Simulation summary

| Compound | Symmetry | System | Theory | Remark | ⁹¹Zr principal hyperfine coupling constant of smallest magnitude [MHz] | ⁹¹Zr principal hyperfine coupling constant of intermediate magnitude [MHz] | A(⁹¹Zr) principal value (largest in magnitude) [MHz] |
|---|---|---|---|---|---|---|---|
| monoclinic zirconium oxide | - | defect pair of calcium replacing zirconium and a missing oxygen atom, charge +1, spin 1/2, on the O site with 3 Zr at a mean 2.09 Å, about C1 symmetry, nucleus: Zr with 7 O at 2.05 to 2.25 Å, 2.25 Å from the atom with the most spin | HSE | this charge is never the stable one; the isotropic part is numerically unsure by about 3 MHz; the isotropic part lacks core polarization | 9.14 | 9.83 | 10.8 |
| HZO | Pc, no. 7 | defect pair of lanthanum replacing zirconium and strontium replacing hafnium, polar orthorhombic phase, Hf and Zr in alternate (001) planes, charge 0, spin 1/2, about C1 symmetry, nucleus: Zr with 7 O at 2.11 to 2.19 Å, 2.14 Å from the atom with the most spin | HSE | the defect's images may have set the spin's place; the isotropic part is numerically unsure by about 3 MHz; the isotropic part lacks core polarization | 8.55 | 8.73 | 9.57 |